DFT results

1. orthorhombic Fe₃Ni₂ (space group Immm, #71): GGA-PBEsol lattice constant a 2.619 Å, lattice constant b 3.173 Å, lattice constant c 13.14 Å, density 8.666 g/cm³, mean distance to the nearest neighbour 2.421 Å, shortest distance between two atoms 2.409 Å
2. CdTeMoO6 (space group P-421m), Cu substituting for Cd, 1 in 4: PBE+D3(BJ) substitution energy 2.30 eV
3. orthorhombic In₅P₄As (space group Imm2, #44), (100)-oriented surface, 8.5 Å slab: GGA-PBE mean distance to the nearest neighbour 2.561 Å, distance between the film's outermost nuclei 7.148 Å, shortest distance between two atoms 2.541 Å
4. rhombohedral SnSi₃C₄ (space group R3m, #160), Ge-for-Sn substitution (Ge_Sn), substituted fraction x = 1/4: GGA-PBEsol theoretical widest gap near the Fermi level 0.590 eV, theoretical gap between filled and empty levels 0.590 eV
5. CsCl-type SiRu (space group Pm-3m), (110) surface, 10.3 Å film: revPBE (remark: doubtful: it includes the strain energy of another functional's geometry) surface energy 1.43 J/m2
6. beta-SiC: rSCAN (remark: doubtful: it includes the strain energy of another functional's geometry) formation energy -0.32 eV/atom; vs experiment: formation enthalpy = -62.7 kJ/mol (3C, 298 K)
7. orthorhombic W₄Ge₃Si₅ (space group Amm2, #38), neutral vacancy on the W sublattice (V_W) (next to 1 Ge and 9 Si), periodic cell with 24 atoms: BLYP density of states within about 0.4 eV of the Fermi level 0.233 states/eV per atom
8. orthorhombic HfTiSi₄ (space group Amm2, #38), neutral vacancy on the Si sublattice (V_Si) (next to 2 Hf, 6 Si and 2 Ti), -2.4% biaxial epitaxial strain on (010) (ordered-phase indexing), 30-atom simulation cell: GGA-PBE density of states within about 0.4 eV of the Fermi level 0.304 states/eV per atom